{"formula": "Al2 Nb1 O8 Ta1", "sg": "Cm, no. 8", "case": "(001) plane strained biaxially by +0.75%", "xc": "HSE06@PBE", "calculated band gap [eV]": 5.59}
{"formula": "Mo2 S3 Se1", "case": "freestanding sheet", "xc": "DFT-HSE06", "calculated band gap [eV]": 2.08}
{"formula": "Bi1 In2 P1", "sg": "R3m, no. 160", "case": "keeping the In2PSb lattice", "xc": "DFT-PBE", "calculated band gap [eV]": 0.00}
{"formula": "CaOsO2Se", "sg": "P4/mmm", "xc": "DFT (LDA)", "calculated band gap [eV]": 0.00}
{"formula": "NiAs-type MoN", "sg": "P63/mmc", "case": "+1% biaxial strain in the (0001) plane", "xc": "SCAN", "calculated band gap [eV]": 0.00, "lab value": "unstrained MoN (phase not stated): band gap 0 eV (a metal, no gap)"}
{"formula": "cubic silver oxide", "sg": "Pn-3m, no. 224", "xc": "r²SCAN0+D4", "calculated band gap [eV]": 2.15, "lab value": "band gap 1.2 eV"}
{"formula": "Ge1 Sb2 Se2 Te2", "sg": "Imm2, no. 44", "xc": "DFT-HSE06", "calculated band gap [eV]": 0.00}
{"formula": "Ag2 Ba1 Hf1 Sb4", "sg": "P4mm, no. 99", "xc": "DFT-r2SCAN", "calculated band gap [eV]": 0.00}